DFT results

When an O atom (of a hydroxyl; neighbours Ga at 2.11 Å (which has 6 O), In at 2.18 Å (6 O), In at 2.51 Å (6 O); H at 1.008 Å; 1.01 Å from the defect) at interstitial H (charge +1; as a hydroxyl; nearest metals Ga at 2.5 Å, In at 2.5 Å, In at 2.6 Å, Ga at 2.7 Å and In at 2.8 Å) in amorphous In-Ga-Zn oxide (In:Ga:Zn = 4:2:3) is calculated with r2SCAN (remark: not checked against measurements; a learned potential made the glass; without the cell's charged background, about 0.2 eV higher per unit of positive charge; with the core hole its sign may differ), the initial-state contribution to the O 1s binding energy shift from the average over O atoms in the defect-free film is 0.55 eV and the initial-state chemical shift of the O 1s XPS binding energy from the same atom's defect-free value is 1.05 eV.

We ran RPBE-D3//r2SCAN+rVV10 on O3 adsorbed on bare α-quartz SiO2(0001) with siloxane-bridge termination (non-dissociative adsorption, θ = 0.70 nm⁻²) (remark: not checked against measurements) and found that its adsorbate binding energy Eb (more negative = stronger binding) is -0.16 eV.

We ran r2SCAN+rVV10 on the Ru_3 cluster on α-Al2O3(0001) hydroxylated with 15.3 bridging OH per nm² (adsorbed without reacting with the surface) (remark: this method missed its lab check) and found that its energy of the heaped or upright form less the flat-lying form is -1.06 eV.

We ran r2SCAN+rVV10 on the etch step *MoO2 + *Cl → MoO2Cl(g) (the Mo is an adatom, and takes Cl from the terrace) on Mo(110) with 3.6 Cl per nm² on its terrace (1.12 nm² cell) (remark: not checked against measurements; the open-shell product is less sure) and found that its ΔE to the separated products is 6.22 eV, its energy to desorb the gaseous product is 5.79 eV and its E_des of the product from its lowest-energy adsorbed state found is 6.06 eV.

When CH3CH2C adsorbed on the Co/Si-terminated CoSi(100) surface is calculated with rev-vdW-DF2, the shortest interfacial C–Si bond, adsorbate C to surface Si is 1.82 Å, the shortest interfacial C–Co bond, adsorbate C to surface Co is 2.17 Å, the adsorbate C–C bond length is 1.52 Å and the maximum C-H bond length within the adsorbate is 1.14 Å.

When an additional indium atom in an a-C:H matrix with 36 atomic percent hydrogen (defect charge +1, EF at mid-gap, mean over cells (lowest-energy site in each)) is calculated with r2SCAN (remark: not checked against measurements; the glass is a bond-switching model), the E_sol vs. bulk In is 1.86 eV and the E_sol (ref. free In atom) is -0.54 eV.

We ran r2SCAN+rVV10 on one H2O molecule in amorphous HfAl2O5 network (static, min.-energy site, 1 cell, d(center–nearest atom) = 0.94 Å in pristine glass, min. contact d(H···O) = 1.38 Å) (remark: a learned potential made the glass; bonds of the glass change; for the intact gas, which may also react with the glass; counted from a lower form of the glass) and found that its rigid-host harmonic ω_max of the guest is 3400 cm⁻¹, its 2nd highest harmonic eigenfrequency of the guest with the glass immobilised is 1650 cm⁻¹, its 3rd highest harmonic vibrational wavenumber of the guest in the rigid glass is 1530 cm⁻¹, its harmonic wavenumber ν̃ of the 4th highest guest mode in a rigid glass matrix is 1190 cm⁻¹, its harmonic wavenumber ν̃ of the 5th highest guest mode in a rigid glass matrix is 990 cm⁻¹ and its harmonic wavenumber ν̃ of the 6th highest guest mode in a rigid glass matrix is 920 cm⁻¹.

When O in bcc W at the Σ = 3 symmetric tilt boundary, GB plane (111), rotation axis [1-10] (most favorable interstitial site, 1 solute per 0.70 nm² of boundary) is calculated with r2SCAN (remark: this method missed its lab check), the solute segregation energy, referenced to an interstitial site in bulk W (negative values favour segregation) is -3.36 eV.

We ran transition-state theory on rev-vdW-DF2//r2SCAN+rVV10 on the reaction N-H* + Ru(EtCp)2 → N-Ru(EtCp)* + EtCpH (Ru(EtCp)2 = bis(ethylcyclopentadienyl)ruthenium) at a full inhibitor layer of methanesulfonic acid (bound by MeSO3H + NH2* → CH3SO3* + NH3; 3.4 per nm²), less one molecule per cell, on amorphous Si3N4 with 4.3 NH2 and 4.3 NH per nm² (1.16 nm² cell, gas at 10 Pa) (remark: not checked against measurements; a spectator ligand has slipped on or left its metal; an unconfirmed saddle; its edge-sharing tetrahedra may be unusually reactive; one patch of a glass that a learned potential made; the slab has a lower form; with estimated vibrations) and found that its Arrhenius activation energy for reaction from the adsorbed state (250 °C) is 3.20 eV, its log10 of the rate constant from the adsorbed state in s⁻¹ at 250 °C is -17.9, its decadic logarithm of the reverse reaction rate constant, k in s⁻¹, at 250 °C is 1.8 and its log10 of the reaction probability at 250 °C is -29.7.

We ran RPBE//r2SCAN+rVV10 on the removal of one surface atom as CuF(g) on F-adsorbed Cu(111) (θ = 18.2 F/nm², initially adsorbate-free surface) (0.66 nm² slab cell) (remark: not checked against measurements; a rebuilt layer, which a real surface needn't reach; an upper bound) and found that its energy required for removal at the least strongly held site found, any ligands being taken from the surface is 1.70 eV.

We ran r2SCAN with a full core hole on an O atom (neighbours Zn at 1.98 Å (which has 4 O), In at 2.13 Å (6 O), In at 2.19 Å (6 O), In at 2.23 Å (5 O)) in amorphous In-Ga-Zn oxide (In:Ga:Zn = 3:1:2) (defect-free, quenched sample 2, 1 eV broadening, energy scale calibrated to ZnO's measured peak) (remark: not checked against measurements; a learned potential made the glass) and found that its O K-edge absorption cross section at the 1st of 4 peaks is 0.82 Mb, its O K-edge absorption cross section at the 2nd of 4 peaks is 0.92 Mb, its oxygen K-edge X-ray absorption cross section at peak 3 of 4 is 0.89 Mb and its O K-edge XAS peak cross-section (peak 4 of 4) is 0.91 Mb.

We ran r2SCAN on C16 copper dialuminide (remark: not checked against measurements) and found that its ρ₀λ product along a (constant mean free path approximation) is 8.41 ×10⁻¹⁶ Ω m², its c-axis ρ₀λ figure of merit in the constant-mean-free-path approximation is 6.84 ×10⁻¹⁶ Ω m² and its ρλ averaged over directions at constant λ is 7.81 ×10⁻¹⁶ Ω m².

We ran PBE0-D3(BJ)/SMD//B3LYP-D4 with no outer waters on the aqueous equilibrium [Hf(OH)2(H2O)6]²⁺ + C2H5NO2 ⇌ [Hf(C2H5NO2)(OH)2(H2O)3]²⁺ + 3 H2O (ligand, in any protonation state: glycinate) (remark: not checked against measurements, and ωB97M-V/SMD's mean absolute error on binding constants is 8.1 log units) and found that its log Keq at 25 °C is 9.2.

We ran r2SCAN on r2SCAN+rVV10 geometries on a surface Hf atom (bonded to 6 O, and to F of the adsorbate; 1.7 Å below the adsorbate-free surface's top heavy atom; Hf-O 2.12 to 2.26 Å, Hf-adsorbate F 1.97 Å; one of 2 alike) beside reacted NF3 (split into FN (on O) and 2 × F (on Hf)) on hydroxylated monoclinic HfO2(-111), with 2.3 terminal OH and 2.3 bridging OH per nm² (coverage 0.76 per nm²) (remark: other products may be lower) and found that its initial-state Bader charge of Hf (no core hole) is 2.70 e and its q_Bader(Hf) with the core hole (hole charge included) is 2.86 e.

When a free-standing rutile (P42/mnm) GeO2(110) slab with 4 cation layers (2×1 in-plane cell, uptake of 4 H2O per face per 36 Å²) is calculated with r2SCAN on r2SCAN+rVV10 geometries (remark: the same calculation in r2SCAN+rVV10 missed its lab check), the surface energy (mean of both faces, relative to the crystal and free H2O at 0 K) is -0.71 J/m2 and the E_ads per H2O on the clean slab (negative if exothermic) is -1.046 eV.

When a Ga atom (bonded to 4 O; 3.91 Å from the defect) at an O vacancy holding two H (charge +2; as one H on metal and a hydroxyl; the missing O was bonded to 1 In and 2 Ga; nearest metals Ga at 1.8 Å, Ga at 1.9 Å, In at 2.4 Å, Ga at 3.4 Å and In at 3.8 Å) in amorphous In-Ga oxide (In:Ga = 1:1) is calculated with r2SCAN (remark: such values missed their lab check; a learned potential made the glass), the C_Q (e²qQ/h) of ⁷¹Ga is 24.8 MHz and the EFG asymmetry parameter η is 0.21.